Simulation summary

An As dopant on a S site (site 5 of 5) in Zr2Sn2S7Se (space group Cm) (substitution level 1/14) was studied in r²SCANh, where its net spin magnetic moment per cell equals 1 μB and its maximum local spin moment equals 0.419 μB.

Within PW91, C substituting for N (site 1 of 2) in Sc2GaN3 (space group Immm) (1 in 15) (remark: doubtful) is found to have a net spin magnetic moment per cell of 0.188 μB and a maximum local spin moment of 0.070 μB.

A Cd dopant on an Al site (site 2 of 2) in Al5GaN6 (space group P31m) (doped with 20% cadmium) was studied in HSE06 (remark: doubtful), where its net spin magnetic moment per cell equals 0.996 μB.

Within r²SCAN+D3(BJ), a neutral Mo vacancy (next to 6 Se) in molybdenum sulfide selenide (space group P-3m1) (36-atom supercell) (remark: doubtful: the moment doesn't fit the electron count, so bands are partly filled on this k-mesh) is found to have a net spin magnetic moment per cell of 0.760 μB and a maximum local spin moment of 0.092 μB.

Neutral Cu at an interstitial site in AgFeMo2O8 (space group P2) (24-atom supercell) was studied in r2SCAN (remark: not the ground state), where its net spin magnetic moment per cell equals 9 μB and its maximum local spin moment equals 3.665 μB.

F substituting for O in TiO2 (space group P3121) (1 in 18) was studied in PBE, where its net spin magnetic moment per cell equals 0.926 μB and its maximum local spin moment equals 0.165 μB.

A neutral Sn vacancy in zinc metastannate (space group R32) (40-atom supercell) was studied in r2SCAN, where its net spin magnetic moment per cell equals 4.001 μB and its maximum local spin moment equals 0.380 μB.

Within PBEsol, Ru substituting for Ta in TaNbO5 (space group Pm) (under +2.4% of biaxial strain in the (001) plane (on the ordered crystal's own axes), 1 in 4) (remark: doubtful) is found to have a net spin magnetic moment per cell of 0.111 μB and a maximum local spin moment of 0.045 μB.

A substitutional Mn atom in hcp cobalt (substitution level 1/36) was studied in PBEsol (remark: doubtful), where its net spin magnetic moment per cell equals 57.46 μB.

Bi substituting for Ti in ilmenite-type ZnTiO3 (space group R-3) (1 in 8) was studied in LDA, where its net spin magnetic moment per cell equals 0.999 μB and its maximum local spin moment equals 0.188 μB.

Within r2SCAN, a neutral Pd vacancy in Cs2PdCl4 (space group P4/mmm) (28-atom cell) is found to have a net spin magnetic moment per cell of 2 μB and a maximum local spin moment of 0.211 μB.

A Cd dopant on an Al site in InGaAlN3 (space group P3m1) (substitution level 1/4) was studied in TPSS (remark: doubtful: the moment doesn't fit the electron count, so bands are partly filled on this k-mesh), where its net spin magnetic moment per cell equals 0.772 μB and its maximum local spin moment equals 0.113 μB.

A neutral Mg vacancy in MgGa2GeN4 (space group I-4) (32-atom supercell) was studied in r2SCAN, where its net spin magnetic moment per cell equals 2 μB and its maximum local spin moment equals 0.378 μB.

Within PBE, a neutral In-on-P antisite defect (site 1 of 3) in In4P3As (space group R3m) (32-atom supercell) (remark: doubtful) is found to have a net spin magnetic moment per cell of 0.220 μB and a maximum local spin moment of 0.030 μB.

Within PBE, a C dopant on a N site (next to 2 Ge and 1 Si) in GeSiN2O (space group Cm) (substitution level 1/12) is found to have a net spin magnetic moment per cell of 1 μB and a maximum local spin moment of 0.431 μB.

Within r²SCAN+rVV10, a Ge dopant on a Ga site in Cd2GaTaP4 (space group Pmm2) (substitution level 1/4) is found to have a net spin magnetic moment per cell of 1 μB and a maximum local spin moment of 0.159 μB.

Within PW91, a neutral Sc vacancy in In2ScAlO6 (space group P-6m2) (40-atom supercell) is found to have a net spin magnetic moment per cell of 2.999 μB and a maximum local spin moment of 0.450 μB.

Within r2SCAN, a P dopant on a Si site (site 5 of 9) in GeSi3 (space group P3m1) (substitution level 1/27) (remark: doubtful) is found to have a net spin magnetic moment per cell of 0.250 μB and a maximum local spin moment of 0.017 μB.

A B dopant on a Si site (site 2 of 2) in SnSi2N4 (space group P2_1/m) (substitution level 1/8) was studied in SCAN, where its net spin magnetic moment per cell equals 0.998 μB and its maximum local spin moment equals 0.281 μB.

Within r2SCAN, a neutral Sb vacancy (site 1 of 2) in B3PSb2 (space group P3m1) (+1% biaxial strain in the (0001) plane (cubic {111}), 54-atom supercell) is found to have a net spin magnetic moment per cell of 1 μB and a maximum local spin moment of 0.277 μB.

C substituting for P (site 1 of 2) in BP (space group P3m1) (1 in 18) was studied in vdW-DF2, where its net spin magnetic moment per cell equals 0.989 μB and its maximum local spin moment equals 0.061 μB.

Within PBE, an In dopant on a Si site in zinc silicon nitride (space group P3m1) (with 11.1% indium and -0.75% equibiaxial strain parallel to (0001) in the ordered crystal's frame) (remark: doubtful) is found to have a net spin magnetic moment per cell of 0.321 μB and a maximum local spin moment of 0.024 μB.

As substituting for Te in KBiTe2 (space group R-3m) (under -0.8% of biaxial strain in the (0001) plane, 1 in 14) was studied in r2SCAN, where its net spin magnetic moment per cell equals 1 μB and its maximum local spin moment equals 0.170 μB.

A neutral Ga vacancy (site 1 of 3) in GaAlN2 (space group Cm) (36-atom cell) was studied in r2SCAN, where its net spin magnetic moment per cell equals 3 μB and its maximum local spin moment equals 0.506 μB.

An Au dopant on a Mg site in MgHfSi2O7 (space group C2) (substitution level 1/4) was studied in r2SCAN, where its net spin magnetic moment per cell equals 1 μB and its maximum local spin moment equals 0.527 μB.

Within r2SCAN, a Cl dopant on a S site in WMoSTe3 (space group P3m1) (1 in every 4, with +2.4% equibiaxial strain parallel to (0001) in the ordered crystal's frame) (remark: doubtful) is found to have a net spin magnetic moment per cell of 1 μB.

A Bi dopant on a Sn site in SnGeSi2O8 (space group Pm) (substitution level 1/4) was studied in r2SCAN, where its net spin magnetic moment per cell equals 1 μB and its maximum local spin moment equals 0.175 μB.

A Ge dopant on a Ga site (next to 1 Ga and 3 S) in InGa3Se2S2 (space group P3m1) (doped with 8.33% germanium) was studied in PBE+D3(BJ) (remark: doubtful: the moment doesn't fit the electron count, so bands are partly filled on this k-mesh), where its net spin magnetic moment per cell equals 0.684 μB and its maximum local spin moment equals 0.087 μB.

A Mo dopant on an In site in corundum-type indium(III) oxide (space group R-3c) (substitution level 1/16) was studied in WC (remark: doubtful: the moment doesn't fit the electron count, so bands are partly filled on this k-mesh), where its net spin magnetic moment per cell equals 2.641 μB and its maximum local spin moment equals 2.124 μB.

A Cl dopant on a Te site (site 2 of 6) in a sheet of BiSb3Te6 (substitution level 1/12) was studied in RPBE (remark: doubtful), where its net spin magnetic moment per cell equals 0.019 μB and its maximum local spin moment equals 0.002 μB.

The neutral La self-interstitial in hexagonal lanthana (30-atom supercell) was studied in HSE06 (remark: doubtful), where its net spin magnetic moment per cell equals 0.000 μB and its maximum local spin moment equals 0.000 μB.

A neutral Co-on-Ta antisite defect in γ′-TaCo3 (32-atom supercell) was studied in PBEsol, where its net spin magnetic moment per cell equals 17.32 μB and its maximum local spin moment equals 1.889 μB.